Computed values

formula	system	functional	remark	result
an isolated pair of neutral Zr and In atoms	lowest electronic state found, the interaction energy over the bare nuclei's repulsion	scalar-relativistic r2SCAN	not checked against measurements	screening function of the repulsive pair potential at 0.3 Å 0.122; screening function of the repulsive pair potential at 0.35 Å 0.0977; screening function of the repulsive pair potential at 0.4 Å 0.0771; screening function of the repulsive pair potential at 0.45 Å 0.0616; screening function of the repulsive pair potential at 0.5 Å 0.0503; screening function of the repulsive pair potential at 0.6 Å 0.0348
isolated neutral O–In atom pair	lowest electronic state found, the interaction energy over the bare nuclei's repulsion	scalar-relativistic r2SCAN	not checked against measurements	screening function of the repulsive pair potential at 0.2 Å 0.261; screening function of the repulsive pair potential at 0.25 Å 0.202; screening function of the repulsive pair potential at 0.3 Å 0.159; screening function of the repulsive pair potential at 0.35 Å 0.128; screening function of the repulsive pair potential at 0.4 Å 0.105; screening function of the repulsive pair potential at 0.45 Å 0.0866
an isolated pair of neutral F and V atoms	lowest electronic state found, the interaction energy over the bare nuclei's repulsion	scalar-relativistic r2SCAN	not checked against measurements	screening function of the repulsive pair potential at 0.125 Å 0.430; screening function of the repulsive pair potential at 0.15 Å 0.376; screening function of the repulsive pair potential at 0.2 Å 0.288; screening function of the repulsive pair potential at 0.25 Å 0.223; screening function of the repulsive pair potential at 0.3 Å 0.178; screening function of the repulsive pair potential at 0.35 Å 0.146
isolated neutral He–Be atom pair	lowest electronic state found, the interaction energy over the bare nuclei's repulsion	scalar-relativistic r2SCAN	not checked against measurements	screening function of the repulsive pair potential at 0.6 Å 0.130; screening function of the repulsive pair potential at 0.7 Å 0.0919; screening function of the repulsive pair potential at 0.8 Å 0.0662; screening function of the repulsive pair potential at 0.9 Å 0.0495; screening function of the repulsive pair potential at 1 Å 0.0390; screening function of the repulsive pair potential at 1.1 Å 0.0319
isolated neutral Mg–Nb atom pair	lowest electronic state found, the interaction energy over the bare nuclei's repulsion	scalar-relativistic r2SCAN	not checked against measurements	screening function of the repulsive pair potential at 1.8 Å 0.00115; screening function of the repulsive pair potential at 2 Å 0.000514; screening function of the repulsive pair potential at 2.2 Å 0.000137; screening function of the repulsive pair potential at 2.4 Å -7.19e-05; screening function of the repulsive pair potential at 2.6 Å -0.000171
isolated neutral Ne–Fe atom pair	lowest electronic state found, the interaction energy over the bare nuclei's repulsion	scalar-relativistic r2SCAN	not checked against measurements	screening function of the repulsive pair potential at 2.8 Å 3.26e-05
an isolated pair of neutral Sc and Ba atoms	lowest electronic state found, the interaction energy over the bare nuclei's repulsion	scalar-relativistic r2SCAN	not checked against measurements	screening function of the repulsive pair potential at 0.25 Å 0.173; screening function of the repulsive pair potential at 0.3 Å 0.133; screening function of the repulsive pair potential at 0.35 Å 0.105; screening function of the repulsive pair potential at 0.4 Å 0.0846; screening function of the repulsive pair potential at 0.45 Å 0.0694; screening function of the repulsive pair potential at 0.5 Å 0.0569
isolated neutral Os–Au atom pair	lowest electronic state found, the interaction energy over the bare nuclei's repulsion	scalar-relativistic r2SCAN	not checked against measurements	screening function of the repulsive pair potential at 0.45 Å 0.0410; screening function of the repulsive pair potential at 0.5 Å 0.0317; screening function of the repulsive pair potential at 0.6 Å 0.0195; screening function of the repulsive pair potential at 0.7 Å 0.0126; screening function of the repulsive pair potential at 0.8 Å 0.00830; screening function of the repulsive pair potential at 0.9 Å 0.00554
an isolated pair of neutral Mg and Tl atoms	lowest electronic state found, the interaction energy over the bare nuclei's repulsion	scalar-relativistic r2SCAN	not checked against measurements; lacks spin-orbit coupling, which matters here	screening function of the repulsive pair potential at 2.6 Å -5.64e-05; screening function of the repulsive pair potential at 2.8 Å -9.38e-05
isolated neutral He–Si atom pair	lowest electronic state found, the interaction energy over the bare nuclei's repulsion	scalar-relativistic r2SCAN	not checked against measurements	screening function of the repulsive pair potential at 1.2 Å 0.0105; screening function of the repulsive pair potential at 1.3 Å 0.00754; screening function of the repulsive pair potential at 1.4 Å 0.00557; screening function of the repulsive pair potential at 1.5 Å 0.00421; screening function of the repulsive pair potential at 1.6 Å 0.00324; screening function of the repulsive pair potential at 1.8 Å 0.00198
isolated neutral N–La atom pair	lowest electronic state found, the interaction energy over the bare nuclei's repulsion	scalar-relativistic r2SCAN	not checked against measurements; r2SCAN's free La atom has a configuration that isn't the lowest in CCSD(T)	screening function of the repulsive pair potential at 0.8 Å 0.0230; screening function of the repulsive pair potential at 0.9 Å 0.0157; screening function of the repulsive pair potential at 1 Å 0.0100; screening function of the repulsive pair potential at 1.1 Å 0.00593; screening function of the repulsive pair potential at 1.2 Å 0.00307; screening function of the repulsive pair potential at 1.3 Å 0.00114
isolated neutral Zn–As atom pair	lowest electronic state found, the interaction energy over the bare nuclei's repulsion	scalar-relativistic r2SCAN	not checked against measurements	screening function of the repulsive pair potential at 1.2 Å 0.00335; screening function of the repulsive pair potential at 1.3 Å 0.00231; screening function of the repulsive pair potential at 1.4 Å 0.00158; screening function of the repulsive pair potential at 1.5 Å 0.00106; screening function of the repulsive pair potential at 1.6 Å 0.000687; screening function of the repulsive pair potential at 1.8 Å 0.000244
isolated neutral Be–Br atom pair	lowest electronic state found, the interaction energy over the bare nuclei's repulsion	scalar-relativistic r2SCAN	not checked against measurements	screening function of the repulsive pair potential at 1.4 Å 0.00131; screening function of the repulsive pair potential at 1.5 Å -0.000471; screening function of the repulsive pair potential at 1.6 Å -0.00175
isolated neutral N–Cu atom pair	lowest electronic state found, the interaction energy over the bare nuclei's repulsion	scalar-relativistic r2SCAN	not checked against measurements	screening function of the repulsive pair potential at 0.9 Å 0.0123; screening function of the repulsive pair potential at 1 Å 0.00791; screening function of the repulsive pair potential at 1.1 Å 0.00471; screening function of the repulsive pair potential at 1.2 Å 0.00244; screening function of the repulsive pair potential at 1.3 Å 0.000884; screening function of the repulsive pair potential at 1.4 Å -0.000143
isolated neutral Ni–Nb atom pair	lowest electronic state found, the interaction energy over the bare nuclei's repulsion	scalar-relativistic r2SCAN	not checked against measurements	screening function of the repulsive pair potential at 1.2 Å 0.00267; screening function of the repulsive pair potential at 1.3 Å 0.00166; screening function of the repulsive pair potential at 1.4 Å 0.000973; screening function of the repulsive pair potential at 1.5 Å 0.000520; screening function of the repulsive pair potential at 1.6 Å 0.000215; screening function of the repulsive pair potential at 1.8 Å -0.000128
isolated neutral Zn–Ba atom pair	lowest electronic state found, the interaction energy over the bare nuclei's repulsion	scalar-relativistic r2SCAN	not checked against measurements	screening function of the repulsive pair potential at 0.7 Å 0.0224; screening function of the repulsive pair potential at 0.8 Å 0.0153; screening function of the repulsive pair potential at 0.9 Å 0.0104; screening function of the repulsive pair potential at 1 Å 0.00722; screening function of the repulsive pair potential at 1.1 Å 0.00512; screening function of the repulsive pair potential at 1.2 Å 0.00371